Computed values

optB88-vdW predicts that Ag substituting for Mn (next to 4 Al and 4 Mn) in Mn2CoAl [F-43m] (6.25% Ag) (remark: doubtful: the moment doesn't fit the electron count, so bands are partly filled on this k-mesh) has a calculated highest occupied to lowest unoccupied eigenvalue gap of 0.000 eV. HSE06 predicts that Ge-site Ga in triclinic GeBiTe3 [P-1, #2] (site fraction 1/6) has a calculated highest occupied to lowest unoccupied eigenvalue gap of 0.000 eV. r2SCAN gives Sb-site Se (site 4 of 5) in triclinic In7PAsSb5 [P1, #1] (site fraction 1/10) a calculated highest occupied to lowest unoccupied eigenvalue gap of 0.000 eV. PBEsol predicts that RbCaVCl6 [P312] has a calculated highest occupied to lowest unoccupied eigenvalue gap of 0.000 eV.